1. Ca/O co-substituted wurtzite Al0.67Sc0.33N (8.33% of cation sites Ca, 8.33% of anion sites O), fully relaxed Al28Sc16Ca4N44O4 supercell, one special quasi-random structure: r²SCAN+rVV10 V per cation 23.91 Å3, c/a lattice parameter ratio 1.517, ū (cell-averaged internal parameter) 0.3989
2. wurtzite GaN with 2.08% B on the cation sublattice, fully relaxed Ga47BN48 supercell, one special quasi-random structure: r²SCAN+rVV10 V per cation 22.34 Å3, c/a lattice parameter ratio 1.629, ū (cell-averaged internal parameter) 0.3767
3. AlN in the zinc blende structure with beryllium occupying 2.08% of the cation sites and oxygen 2.08% of the anion sites, fully relaxed Al47BeN47O supercell, one special quasi-random structure: r²SCAN+rVV10 V per cation 20.70 Å3
4. HfO2 in the polar orthorhombic Pca2_1 structure with Al replacing 3.12% and Sc replacing 3.12% of the cations, charge-balanced by vacancies on 1.56% of the O sites, σ = 0, Hf30AlScO63 SQS (one configuration), lowest path found for P reversal of 32 f.u., no constraint on the path: r²SCAN+rVV10 volume per cation site (TS) 32.70 Å3, calculated band gap Eg (at the transition state) 4.11 eV
5. tetragonal (P42/nmc) HfO2 with Zr on 25% of the cation sites, with the dopants filling adjacent cation planes in turn, normal to the polar phase's a axis, stress-free, Hf24Zr8O64 cell: r²SCAN+rVV10 V per cation 33.11 Å3
6. polar orthorhombic (Pca21) HfO2, (101) film at -1% biaxial strain, uniform polarization reversal with oxygen crossing the cation planes, through Pbcm: r²SCAN+rVV10 volume per cation site (TS) 32.18 Å3, calculated band gap Eg (at the transition state) 4.95 eV
7. Ca-doped polar orthorhombic HfO2 (Pca2₁) with Ca on 3.12% of cation sites and charge-compensating vacancies on 1.56% of O sites, (001) thin film under +3% biaxial strain, one quasirandom Hf31CaO63 supercell: r²SCAN+rVV10 V per cation 34.74 Å3, average anion off-centering along the polar direction, relative to the fluorite sites 0.235 Å, mean in-plane stress (tensile positive) 11.3 GPa
8. wurtzite Al0.75Sc0.25N with O on 6.25% of the anion sites and compensating vacancies on 2.08% of the cation sites, (0001) film at -3% biaxial strain, one quasi-random Al35Sc12N45O3 cell: r²SCAN+rVV10 V per cation 21.71 Å3, c/a lattice parameter ratio 1.643, ū (cell-averaged internal parameter) 0.3812, mean in-plane stress (tensile positive) -11.5 GPa
9. Al-doped polar orthorhombic HfO2 (Pca2₁) with Al on 12.5% of cation sites and charge-compensating vacancies on 3.12% of O sites, fully relaxed Hf28Al4O62 supercell, one special quasi-random structure: r²SCAN+rVV10 (remark: a more distorted form of the stress-free polar phase is lower) V per cation 32.80 Å3, average anion off-centering along the polar direction, relative to the fluorite sites 0.199 Å
10. wurtzite ZnO with 41.7% Cd on the cation sublattice, zero pressure, single Zn28Cd20O48 SQS realization, uniform (no nucleation or domain walls) switching through the layered hexagonal structure: r²SCAN+rVV10 volume per cation site (TS) 25.59 Å3, c/a ratio at the transition state 1.285, calculated band gap Eg (at the transition state) 0.66 eV
11. Al-doped polar orthorhombic HfO2 (Pca2₁) with Al on 6.25% of cation sites and charge-compensating vacancies on 1.56% of O sites, (001) film with εxx = εyy = -1% in the film plane, one Hf30Al2O63 SQS supercell, all polar units switched together via the tetragonal phase: r²SCAN+rVV10 (remark: the tetragonal structure is distorted) volume per cation site (TS) 32.51 Å3, calculated band gap Eg (at the transition state) 4.38 eV
12. Ga-doped polar orthorhombic Hf0.5Zr0.5O2 (Pca2₁) with Ga on 12.5% of cation sites and charge-compensating vacancies on 3.12% of O sites, (001) thin film under -2% biaxial strain, one quasirandom Hf14Zr14Ga4O62 supercell: r²SCAN+rVV10 V per cation 32.40 Å3, average anion off-centering along the polar direction, relative to the fluorite sites 0.214 Å, mean in-plane stress (tensile positive) -8.7 GPa
13. wurtzite GaN with 25% Sc on the cation sublattice, (0001) layer under equibiaxial strain of -3%, one Ga36Sc12N48 special quasi-random cell, domain-wall-free polarity inversion through the h-BN-like layered structure: r²SCAN+rVV10 volume per cation site (TS) 23.87 Å3, c/a ratio at the transition state 1.732, calculated band gap Eg (at the transition state) 2.34 eV
14. layered hexagonal (held flat) GaN with Sc on 66.7% of the cation sites, stress-free, one quasi-random Sc32Ga16N48 cell: r²SCAN+rVV10 V per cation 24.99 Å3, c/a lattice parameter ratio 1.255
15. t-phase HfO2 (P42/nmc) with 6.25% Sc (cation-site basis) and 1.56% compensating O vacancies (O-site basis), polar-phase (001) in-plane lattice, ε∥ = -3%, this phase in its lowest-energy epitaxial orientation, single quasirandom Hf30Sc2O63 supercell: r²SCAN+rVV10 V per cation 32.06 Å3, mean in-plane stress (tensile positive) -9.8 GPa
16. Hf/C co-substituted wurtzite Al0.67Sc0.33N (4.17% of cation sites Hf, 4.17% of anion sites C), fully relaxed Al30Sc16Hf2C2N46 supercell, one special quasi-random structure: r²SCAN+rVV10 V per cation 23.38 Å3, c/a lattice parameter ratio 1.499, ū (cell-averaged internal parameter) 0.4026
17. ZrO2, tetragonal, S.G. P42/nmc, 37.5% of cation sites occupied by Sn, fully relaxed Zr20Sn12O64 supercell, one special quasi-random structure: r²SCAN+rVV10 V per cation 34.40 Å3
18. ZrO2 in the polar orthorhombic Pca2_1 structure with La replacing 12.5% and Ge replacing 6.25% of the cations, charge-balanced by vacancies on 3.12% of the O sites, σ = 0, Zr26La4Ge2O62 SQS (one configuration), lowest path found for P reversal of 32 f.u., no constraint on the path: r²SCAN+rVV10 (remark: the polar phase is strongly distorted; a more distorted form of the stress-free polar phase is lower) volume per cation site (TS) 35.29 Å3, calculated band gap Eg (at the transition state) 3.77 eV
19. wurtzite GaN with 4.17% B on the cation sublattice, (0001) thin film under -3% biaxial strain, one quasirandom Ga46B2N48 supercell: r²SCAN+rVV10 V per cation 21.07 Å3, c/a lattice parameter ratio 1.705, ū (cell-averaged internal parameter) 0.3688, mean in-plane stress (tensile positive) -15.5 GPa
20. polar orthorhombic (Pca21) Hf0.5Zr0.5O2 with Al on 6.25% of the cation sites and compensating vacancies on 1.56% of the O sites, (111) film at +2% biaxial strain, one quasi-random Hf15Zr15Al2O63 cell, uniform polarization reversal with the polar and spacer layers swapping roles: r²SCAN+rVV10 (remark: the band's highest image may be no saddle; another path to the same state is lower) volume per cation site (TS) 34.77 Å3, calculated band gap Eg (at the transition state) 4.01 eV
21. Hf0.5Zr0.5O2 with the monoclinic P21/c structure and 6.25% cationic substitution by Ti, polar-phase (111) in-plane lattice, ε∥ = +2%, this phase in its lowest-energy epitaxial orientation, single quasirandom Hf15Zr15Ti2O64 supercell: r²SCAN+rVV10 V per cation 33.23 Å3, mean in-plane stress (tensile positive) -2.0 GPa
22. wurtzite AlN with 41.7% Cr on the cation sublattice, fully relaxed Al28Cr20N48 supercell, one special quasi-random structure: r²SCAN+rVV10 (remark: an electronic state is unsure) V per cation 21.44 Å3, c/a lattice parameter ratio 1.512, ū (cell-averaged internal parameter) 0.3982, total magnetic moment of the cell (spin only, ferromagnetic initialization) 60 μ_B
23. yttrium-doped tetragonal ZrO2 (P42/nmc), 6.25% of cation sites, with O vacancies on 1.56% (compensating) plus 3.12% (uncompensated) of O sites, fully relaxed Zr30Y2O61 supercell, one special quasi-random structure: r²SCAN+rVV10 V per cation 33.57 Å3
24. polar orthorhombic (Pca21) HfO2 with Ba on 3.12% of the cation sites and compensating vacancies on 1.56% of the O sites, (001) film at +2% biaxial strain, one quasi-random Hf31BaO63 cell, lowest unconstrained path found for polarization reversal in 32 formula units: r²SCAN+rVV10 volume per cation site (TS) 34.62 Å3, calculated band gap Eg (at the transition state) 4.36 eV
25. P42/nmc Zr:HfO2 (50% Zr on the cation sublattice, dopants filling adjacent (100) cation planes in sequence, indexed in the polar-phase cell), variable-cell relaxation to zero stress, Hf16Zr16O64 supercell: r²SCAN+rVV10 V per cation 33.26 Å3
26. monoclinic P21/c Hf0.5Zr0.5O2 co-doped with Y (6.25%) and Ta (6.25%) on the cation sublattice, polar-phase (001) in-plane lattice, ε∥ = +2%, this phase in its lowest-energy epitaxial orientation, single quasirandom Hf14Zr14Y2Ta2O64 supercell: r²SCAN+rVV10 V per cation 35.02 Å3, mean in-plane stress (tensile positive) 0.0 GPa
27. Pca2₁ ZrO2, (111) film, -2% epitaxial strain: r²SCAN+rVV10 V per cation 33.11 Å3, average anion off-centering along the polar direction, relative to the fluorite sites 0.305 Å, mean in-plane stress (tensile positive) -8.4 GPa
28. polar orthorhombic (Pca21) HfO2 with La on 6.25% of the cation sites and F on 3.12% of the anion sites, stress-free, one quasi-random Hf30La2O62F2 cell, uniform polarization reversal with oxygen crossing the cation planes, through Pbcm: r²SCAN+rVV10 volume per cation site (TS) 33.32 Å3, calculated band gap Eg (at the transition state) 4.66 eV
29. antipolar o-Hf0.5Zr0.5O2 (Pbca) with 3.12% Ca cation substitution compensated by 1.56% vacancies on the O sublattice, polar-phase (111) in-plane lattice, ε∥ = -2%, this phase in its lowest-energy epitaxial orientation, single quasirandom Zr16Hf15CaO63 supercell: r²SCAN+rVV10 V per cation 32.82 Å3, mean in-plane stress (tensile positive) -7.1 GPa
30. polar orthorhombic (Pca21) HfO2 with uncompensated vacancies on 3.12% of the O sites, (111) film at 0% biaxial strain, Hf32O62 cell: r²SCAN+rVV10 V per cation 32.94 Å3, average anion off-centering along the polar direction, relative to the fluorite sites 0.302 Å, mean in-plane stress (tensile positive) -0.1 GPa
31. ZrO2, tetragonal, S.G. P42/nmc, 6.25% of cation sites occupied by Ge, fully relaxed Zr30Ge2O64 supercell, one special quasi-random structure: r²SCAN+rVV10 V per cation 33.45 Å3
32. wurtzite AlN with Mg on 4.17% of the cation sites and Ti on 4.17% of the cation sites, stress-free, one quasi-random Al44Mg2Ti2N48 cell, uniform polarization reversal through the layered hexagonal structure: r²SCAN+rVV10 volume per cation site (TS) 19.91 Å3, c/a ratio at the transition state 1.309, calculated band gap Eg (at the transition state) 2.09 eV